With PBE, we obtain for RuCoNi2 [Cc] (+2.4% uniaxial strain along [100], other dimensions held) a magnetic moment per atom of 0.79 μB per atom. Calculations on LiMnPO4 [Pnma] with r2SCAN (remark: not the ground state) yield a magnetic moment per atom of 0.71 μB per atom. With PBE+U, we obtain for Gd4NSe3Cl3 [P63mc] a magnetic moment per atom of 0.00 μB per atom. Calculations on IrCoAl2 [P4/mmm] (+3.6% uniaxial strain along [001]) with PBEsol yield a magnetic moment per atom of 0.07 μB per atom. With PBE+U, we obtain for BaCo2Ge2O7 [Cmcm] a magnetic moment per atom of 0.00 μB per atom. With r2SCAN, we obtain for Ba2SnRuO6 [Fm-3m] a magnetic moment per atom of 0.21 μB per atom. With SCAN, we obtain for Fe2As (diiron arsenide) [P4/nmm] (spins alternating (100) planes) a magnetic moment per atom of 0.00 μB per atom. Calculations on BiFeO3 (BFO) [R3c] (+2% biaxial strain in the (10-10) plane) with WC yield a magnetic moment per atom of 0.59 μB per atom. As measured, BiFeO3 (perovskite) has a saturation moment per atom of 0.01 μB (in a saturating field, 5 K, weak ferromagnetism of canted antiferromagnet, epitaxial film, SQUID magnetometry). Calculations on Ti2TaNbO8 [C2/m] with PBE+U yield a magnetic moment per atom of 0.07 μB per atom. With PBEsol, we obtain for FeCr3S8 [R-3] a magnetic moment per atom of 0.51 μB per atom. Calculations on NbCrCSi [R3m] (at 6 GPa) with r2SCAN yield a magnetic moment per atom of 0.57 μB per atom. Calculations on Co2NiAg [R3m] with vdW-DF-C09 yield a magnetic moment per atom of 0.95 μB per atom. With r2SCAN, we obtain for Na3VF8 [Cmcm] a magnetic moment per atom of 0.00 μB per atom. With r²SCAN+rVV10, we obtain for Ni [Im-3m] a magnetic moment per atom of 0.62 μB per atom. Measurements on Ni (bcc, Im-3m) find a saturation moment per atom of 0.52 μB (film, grown on GaAs(100), thickness up to 3.5 nm). With PBEsol, we obtain for Nd2NiO4 [I4/mmm] (+1% biaxial strain in the (110) plane) a magnetic moment per atom of 0.80 μB per atom. With PBE, we obtain for FePt3Ni2 [Pmmm] (+1% biaxial strain in the (001) plane) (remark: doubtful) a magnetic moment per atom of 0.91 μB per atom. With PBE, we obtain for IrCo3 [P-6m2] a magnetic moment per atom of 1.33 μB per atom. Calculations on Fe5O2F8 [P21] with PBE+U yield a magnetic moment per atom of 0.00 μB per atom. Calculations on NaCrO2 (sodium chromite) [C2/m] with rSCAN yield a magnetic moment per atom of 0.00 μB per atom. With PBEsol, we obtain for a 2D sheet of Cr2PbGeI2 (+0.5% biaxial strain in its plane) a magnetic moment per atom of 1.36 μB per atom. With PBEsol, we obtain for rhombohedral neodymium oxyfluoride a magnetic moment per atom of 1.00 μB per atom. With PBE+rVV10L, we obtain for NiAs-type CrSb [P63/mmc] (-1% uniaxial strain along [11-20]) a magnetic moment per atom of 1.40 μB per atom. Calculations on W2VN3 [P-6] with PBE (remark: doubtful: the smearing may have much effect on the result) yield a magnetic moment per atom of 0.00 μB per atom. With LDA, we obtain for MnFe2Ni9 [Cmmm] (+1.6% biaxial strain in the (001) plane, other dimensions held) a magnetic moment per atom of 1.18 μB per atom.